compound	space group	method	formation energy per atom [eV/atom]	experiment
TeO3	R-3c	rev-vdW-DF2	-0.90	formation enthalpy -352 kJ/mol
Ti3CBi	Pm-3m	r2SCAN+rVV10	-0.47	-